When the 30° Shockley partial on (0001) in SiC (P6_3mc, #186) (4H polytype, Burgers vector 1/3⟨1-100⟩, line along ⟨11-20⟩, glide plane (0001), core structure: shuffle set, without the glide set's core column, dipole array with cores 17 Å apart) is calculated with r2SCAN (remark: not checked against measurements; the cell has little or no gap, so it may not be converged), the average dislocation core energy of the C-core and Si-core dislocations, core cutoff radius b is 1.274 eV/Å and the average line energy of the C- and Si-terminated dislocation cores, sum of core, elastic strain and fault terms is 1.884 eV/Å.
We ran r2SCAN on the threading edge (a-type) dislocation in AlN (P63mc) (Burgers vector 1/3⟨11-20⟩, line along [0001], glide plane (1-100), core structure: 4 ring, dipole array with cores 18 Å apart) (remark: not checked against measurements; depends a little on where the elastic correction puts the line) and found that its E_c at r_0 = b is 1.223 eV/Å.